| Compound | System | Functional | Remark | Reaction energy for dissociation at 0 K [eV] |
|---|---|---|---|---|
| gas-phase dissociation AcOEt⁺ → CH3C(O)OCH2⁺ + CH3 | parent molecule: ethyl acetate | ωB97M-V//ωB97X-D3(BJ) | not checked against measurements | 1.05 |
| the gas-phase dissociation InCl(NMe3)⁻ → In(NMe3)⁻ + Cl | - | ωB97M-V//ωB97X-D3(BJ) | not checked against measurements | 4.78 |
| the gas-phase dissociation InCl(NMe2)2⁻ → InCl(NMe2)⁻ + NMe2 | - | ωB97M-V//ωB97X-D3(BJ) | not checked against measurements | 0.94 |
| gas-phase dissociation NbMe2⁻ → NbMe⁻ + CH3 | - | ωB97M-V//ωB97X-D3(BJ) | not checked against measurements; a ground state's spin is unsure | 2.73 |
| the gas-phase dissociation Si(SiCl3)⁻ → Si + SiCl3⁻ | - | ωB97M-V//ωB97X-D3(BJ) | not checked against measurements | 2.12 |
| gas-phase dissociation Ru(allyl)Br(CO)⁺ → Ru(allyl)(CO) + Br⁺ | - | ωB97M-V//ωB97X-D3(BJ) | not checked against measurements | 6.88 |
| I⁻ + WO2I dissociation channel of isolated WO2I2⁻ | - | ωB97M-V//ωB97X-D3(BJ) | not checked against measurements | 2.78 |
| gas-phase dissociation TaCl4(dmae)⁻ → TaCl4⁻ + dmae | dmae: 2-dimethylaminoethoxo | ωB97M-V//ωB97X-D3(BJ) | not checked against measurements; the double hybrid and the other functionals disagree; a ground state's spin is unsure | 5.03 |